Σ9(114) grain boundary in Mo with C at interstitial site 3 and S at the tight substitutional site
functional: r2SCAN (CP2K, on a learned potential's structure, mesh ang: 28, transmission mesh ang: 130)
specific GB resistivity γ: 1.565 fΩ m²

Si₀.₅Ge₀.₅ contacted by amorphous Ti₀.₅₀(Si,Ge)0.50 (sample 6) with Sb in place of Ge at site 3 of plane 4 (neighboring atoms: 1 Ge, 3 Si)
functional: HSE06+SOC
impurity segregation energy from the bulk: -0.59 eV
electron Schottky barrier shift ΔφBn: -0.710 eV

oxygen diffusion step around site 1 (Si–O–Si = 117° and 130°) of amorphous SiO₂ network model B at a strain of -2.1%, following NH–Ge–CH₂ with NH and CH₂ on O sites and Ge substituted for Si(IV)
functional: HSE06 (CP2K, on relaxed structures, auxiliary basis: admm-tz2p)
migration energy: 2.81 eV

O/Os(1 ML)/Ag(111) (ε = -3%)
functional: r2SCAN (our DFT code, four layers)
adsorption energy of atomic oxygen at 1/4 monolayer coverage: -3.61 eV

a-Ti₀.₃₃Si₀.₆₇/Si (contact sample 4, dopant: Ga_Si, plane 2, site 2, NN: 4 Si)
functional: HSE06 (VASP, unrelaxed, k points: 2)
impurity segregation energy from the bulk: -0.62 eV
electron Schottky barrier shift ΔφBn: 0.634 eV

oxygen on two atomic layers of cobalt supported on the (111) face of nickel
functional: the mean of r2SCAN and BEEF-vdW
adsorption energy of atomic oxygen at 1/4 monolayer coverage: -2.57 eV
adsorbate-induced work function change at 1/4 ML: 0.63 eV
energy of interchanging the first and second layers of the O-covered surface: 0.00 eV per atom

P for Si in plane 2 (site 3, with 1 Ti, 2 Ge and 2 Si as neighbours) at a contact of amorphous Ti0.62(Si,Ge)0.38 on Si0.5Ge0.5, sample 2
functional: HSE06+SOC
impurity segregation energy from the bulk: -0.75 eV
electron Schottky barrier shift ΔφBn: -0.200 eV

S substituting for Si in atomic layer 1 of the interface between amorphous Ti₀.₅₀Si₀.₅₀ and Si (site 2, coordinated by 2 Ti and 3 Si, sample 13)
functional: r2SCAN (VASP, unrelaxed)
impurity segregation energy from the bulk: -1.14 eV
electron Schottky barrier shift ΔφBn: -0.196 eV

a-Ti₀.₅₀Si₀.₅₀/Si (contact sample 17, dopant: P_Si, plane 5, site 1, NN: 4 Si)
functional: r2SCAN (VASP, unrelaxed)
impurity segregation energy from the bulk: -0.24 eV
electron Schottky barrier shift ΔφBn: -0.962 eV

elementary silicon diffusion step along the O–Si⁴⁺–O linkage in model A of the Si(001)–SiO₂ boundary with +0.1% applied strain (around site 18, Si–O–Si = 144° and 154°)
functional: r2SCAN (CP2K, on a learned potential's structure)
migration energy: 1.77 eV

a Σ3(112) grain boundary in Cu with S in hole 1
functional: r2SCAN (VASP, on a learned potential's structure, cutoff ev: 450, mesh ang: 32)
per-defect segregation energy: -0.3 eV

O hopping along Si⁴⁺-O-Si⁴⁺ in amorphous SiO2, model C (across 14: Si-O-Si 127°)
functional: r2SCAN (VASP, relaxed, force limit: 0.015)
migration energy: 1.11 eV

Σ11(113) GB in Co with interstitial H at site 1
functional: LDA (VASP, mesh ang: 32)
per-defect segregation energy: -0.1 eV

O-covered Pt(111) under a strain of +10%
functional: the mean of r2SCAN and BEEF-vdW
adsorption energy of atomic oxygen at 1/4 monolayer coverage: -1.73 eV
adsorbate-induced work function change at 1/4 ML: 0.21 eV
energy of interchanging the first and second layers of the O-covered surface: 0.00 eV per atom

O/Re(1 ML)/Pt(111) (ε = -4.9%)
functional: the mean of r2SCAN and BEEF-vdW
adsorption energy of atomic oxygen at 1/4 monolayer coverage: -3.06 eV
perpendicular stretch frequency ν⊥ of O adatoms at 1/4 ML: 566 cm-1
energy of interchanging the first and second layers of the O-covered surface: 0.66 eV per atom

O-covered V(110) under a strain of -3%
functional: RPA (VASP)
adsorption energy of atomic oxygen at 1/4 monolayer coverage: -5.00 eV
differential O chemisorption energy (1/4 → 1/2 ML): -4.14 eV

oxygen on Sc(0001) at +3% strain
functional: RPA (GPAW, cutoff ev: 380, free layers: 2, layers: 4)
adsorption energy of atomic oxygen at 1/4 monolayer coverage: -6.63 eV
differential O chemisorption energy (1/4 → 1/2 ML): -6.65 eV

Σ11 CSL boundary in Mo with a (332) boundary plane
functional: PET-MAD (a learned potential)
grain boundary excess energy: 1.784 J m⁻²
grain boundary expansion: 0.170 Å

H hopping along Si⁰-Si³⁺-O at a Si(110)/SiO2 interface, model H (entry 52: Si-Si 2.31 Å, Si-O-Si 146°)
functional: HSE06
energy of formation relative to the atom in the silicon crystal: -0.24 eV
hop reaction energy (EFS − EIS): 0.510 eV
migration energy: 1.15 eV

B in a void of the film (site 2, with 1 Ti as neighbours) at a contact of amorphous Ti0.33(Si,Ge)0.67 on Si0.5Ge0.5, sample 4
functional: HSE06+SOC
impurity segregation energy from the bulk: -0.27 eV
electron Schottky barrier shift ΔφBn: 0.04 eV

O-covered Ni(111) prepared by dosing 3 L of O₂ at 350 K
functional: the mean of r2SCAN and BEEF-vdW
adsorption energy of the last O atoms added: -2.38 eV
average O adsorption energy: -2.41 eV

Σ19(116) grain boundary in Mo with O in hole 3 and S for its roomy atom and O for its tight atom
functional: PET-MAD (a learned potential)
per-defect segregation energy: -2.07 eV
grain boundary excess energy: -1.38 J m⁻²
grain boundary expansion: 1.12 Å

(213̄0) grain boundary of Ru interstitially co-doped with O at site 1 and C at site 2
functional: r2SCAN (our DFT code, on a learned potential's structure, mesh ang: 32)
per-defect segregation energy: -1.55 eV
grain boundary excess energy: 0.33 J m⁻²

boron jump along Si(1+)-Si(1+)-O in model A of the SiO₂/Si(110) interface (entry 30: Si-Si distance 2.36 Å, Si-O-Si angle 143°) with an applied strain of -1.2%
functional: HSE06 (CP2K, on relaxed structures, arrangements: 3, mesh: 1, test path: True)
migration energy: 1.03 eV

O-covered Ti(0001) prepared by dosing 37 L of O₂ at 400 K
functional: r2SCAN (VASP)
adsorption energy of the last O atoms added: -6.09 eV
average O adsorption energy: -6.20 eV

O-covered W(110) prepared by dosing 300 L of O₂ at 600 K
functional: kinetic Monte Carlo on BEEF-vdW (Quantum ESPRESSO, hop ceiling: 3)
O coverage: 1 ML

oxygen on a monolayer of Fe on Co on Fe(110) at +3% strain
functional: HSE06 (VASP)
adsorption energy of atomic oxygen at 1/4 monolayer coverage: -3.78 eV
adsorbate-induced work function change at 1/4 ML: 0.40 eV

vacancy-containing Ru (112̄3) grain boundary (large-volume Ru site vacant)
functional: r²SCAN
per-defect segregation energy: -2.20 eV
grain boundary excess energy: 2.218 J m⁻²
grain boundary expansion: 0.325 Å
specific GB resistivity γ: 0.763 fΩ m²

(213̄0) grain boundary in ruthenium doped interstitially with oxygen at position 1
functional: r²SCAN
per-defect segregation energy: -2.18 eV
grain boundary excess energy: 0.73 J m⁻²
grain boundary expansion: 0.423 Å

O/Ni(1 ML)/Cu(111) (ε = +7.5%)
functional: PET-MAD (a learned potential, free layers: 5, layers: 8)
adsorption energy of atomic oxygen at 1/4 monolayer coverage: -4.26 eV
differential O chemisorption energy (1/4 → 1/2 ML): -3.56 eV
oxygen adsorption energy for the coverage step from 1/2 to 1 ML: -2.08 eV
perpendicular stretch frequency ν⊥ of O adatoms at 1/4 ML: 410 cm-1

insertion reaction of SiHBr with the H₃Si–SiH₃ σ bond
functional: CCSD(T) at the basis limit
ΔE‡ for insertion: 21.65 kJ mol⁻¹
energy of reaction: -189.07 kJ mol⁻¹
singlet-triplet energy difference of the attacking reactant: 141.75 kJ mol⁻¹

Σ3(112) grain boundary in Ir with S at interstitial site 1
functional: LDA (CP2K, unrelaxed, basis: double-ζ polarised, transmission mesh ang: 130)
specific GB resistivity γ: 0.647 fΩ m²